DFT results

crystal & system & functional & remark & elastic stiffness C$_{11}$ [GPa] & elastic stiffness C$_{12}$ [GPa] & elastic stiffness C$_{13}$ [GPa] & elastic stiffness C$_{33}$ [GPa] & elastic stiffness C$_{44}$ [GPa] \\
\hline
wurtzite AlN with Ga on 12.5% of the cation sites and La on 12.5% of the cation sites & stress-free, one quasi-random Al36Ga6La6N48 cell, single domain & r2SCAN+rVV10 & not checked against measurements & 302 & 131 & 107 & 309 & 83 \\